orthorhombic CuFeY (Imma, No. 74), (001) in-plane biaxial strain of +2%; GGA-PBE; magnetic moment 0.46 μB per atom
trigonal Ge2Fe2O5 (P-3m1, No. 164); MS2; magnetic moment 0.91 μB per atom
PdPtNi2 (Cmmm); LAK; magnetic moment 0.64 μB per atom
cubic Hf3CoO4F6 (Fm-3m, No. 225); r²SCAN; magnetic moment 0.00 μB per atom
rhombohedral Ni2CoTeO6 (R3, No. 146), [11-20], [0001] shear strain component = +3%; GGA-PBE; magnetic moment 0.30 μB per atom
rhombohedral PtMoZrSe6 (R3, No. 146); GGA-PBE; magnetic moment 0.00 μB per atom
rhombohedral CrAuS2 (R-3m, No. 166); PW91; magnetic moment 0.00 μB per atom
rhombohedral HoLiSe2 (R-3m, No. 166); GGA-PBEsol; magnetic moment 0.98 μB per atom
B2 MnNi (Pm-3m, No. 221); GGA-PBEsol; magnetic moment 2.16 μB per atom
tetragonal Ni3Pt3CoMn (P-4m2, No. 115); GGA-PBEsol; magnetic moment 1.12 μB per atom
orthorhombic VNbTi2Se8 (Pmmm, No. 47); GGA-PBEsol; magnetic moment 0.10 μB per atom
orthorhombic Mn3ZrSr4O12 (Cmmm, No. 65); PBE+U; magnetic moment 0.18 μB per atom
VSeTe, two-dimensional crystal, uniaxial strain ε_xx = +2%, x ∥ shortest lattice vector; GGA-PBEsol; magnetic moment 0.33 μB per atom
orthorhombic MnSiN2 (Pna2_1, No. 33), spin-polarized, FM; GGA-PBEsol; magnetic moment 1.25 μB per atom
orthorhombic Fe5MgO8 (Imm2, No. 44); PBE+U; magnetic moment 0.29 μB per atom
FeNi3 (Pmmm), on the lattice of PdNi3; GGA-PBE; magnetic moment 1.17 μB per atom; vs experiment: unstrained FeNi3 (Cu3Au type, Pm-3m): saturation moment per atom 1.2 μB (ordered, approximate)